Simulation summary

Formula & Space group & Case & Theory & Remark & Result \\
\hline
NbP & I41md & (110) surface, 4.7 Å film & DFT-PBE & doubtful: it includes the strain energy of another functional's geometry & surface formation energy 1.9 J m-2 \\
Ti$_2$CN(110) slab & No. 123 & film 4.3 angstroms in thickness & DFT-PBEsol & - & electronic DOS in a window of about ±0.2 eV centered on the Fermi energy 0.372 states/eV per atom \\